Calculations on rhombohedral InAuTe2 (R3m, No. 160) with LAK (remark: doubtful: it includes the strain energy of another functional's geometry) yield a heat of formation of -0.35 eV per atom.
With r²SCAN, we obtain for orthorhombic SnZnO3 (Amm2, No. 38) a heat of formation of -1.46 eV per atom.
With r2SCAN+rVV10, we obtain for trigonal GaHgCl (P3m1, No. 156) a heat of formation of -0.43 eV per atom.
Calculations on orthorhombic AlHf2N (Immm, No. 71) with optB86b-vdW (remark: doubtful: it includes the strain energy of another functional's geometry) yield a heat of formation of -0.80 eV per atom.
With GGA-PBEsol, we obtain for orthorhombic HfSc2O (Cmmm, No. 65) a heat of formation of -1.49 eV per atom.
With MACE-MPA-0 (machine-learned potential), we obtain for Rb2AgSb (Cmcm) a heat of formation of -0.39 eV per atom.
With TM, we obtain for 2H-CuYO2 (P6_3/mmc, No. 194) a heat of formation of -2.38 eV per atom.
With LDA, we obtain for rhombohedral Al3Ga2P2As3 (R3m, No. 160) a heat of formation of -0.46 eV per atom.
With PET-MAD-S 1.6 (machine-learned potential), we obtain for tetragonal PdNbTa (P4/nmm, No. 129) a heat of formation of -0.23 eV per atom.
Calculations on cubic NiPt7 (Fm-3m, No. 225) with LDA yield a heat of formation of -0.02 eV per atom.
With GGA-PBEsol, we obtain for Ag5InO4 (P2/m) a heat of formation of -0.37 eV per atom.
Calculations on monoclinic C2H3AuClN (P2_1/m, No. 11) with BEEF-vdW (remark: doubtful: it relaxed to a cell whose proportions differ from the given one's by over 8%) yield a heat of formation of -0.12 eV per atom.
Calculations on monoclinic In2Ge2O7 (P2_1/c, No. 14) with r²SCAN yield a heat of formation of -1.83 eV per atom.
With r2SCAN+rVV10, we obtain for trigonal Zn5HgMg2S8 (P3m1, No. 156) a heat of formation of -1.08 eV per atom.
Calculations on Mg4Pt2GaGe (P-6m2) with SevenNet-l3i5 (machine-learned potential) yield a heat of formation of -0.61 eV per atom.
Calculations on Ag2InGaS4 (I-4) with HSE yield a heat of formation of -0.60 eV per atom.